N12 gives Re_{Ge} in LiNbO3-type ZnGeO₃ (substitution level 1/8) a net spin magnetization integrated over the cell of 3 μ_B.
LDA gives Zn_{Br}[0] in a sheet of ZnBr₂ (supercell of 36 atoms) a net spin magnetization integrated over the cell of 1 μ_B and a maximum atom-resolved spin moment of 0.309 μ_B.
MS0 gives a neutral Na vacancy (site 1 of 2) in Na2CdMnCl6 [R3] (30-atom cell) a net spin magnetization integrated over the cell of 14 μ_B and a maximum atom-resolved spin moment of 4.531 μ_B.
SCAN+rVV10 predicts that Pb_{Ga} (site 1 of 2) in AlGa₂In₃N₆ [R3, rhombohedral] (substitution level 1/4) has a net spin magnetization integrated over the cell of 0.906 μ_B and a maximum atom-resolved spin moment of 0.179 μ_B.